## ErZrSb (I4/mmm), (110) surface, ending in half a plane of Zr over ErSb
DFT-r2SCAN results
tensile surface stress τ averaged over in-plane directions: 1.1 N/m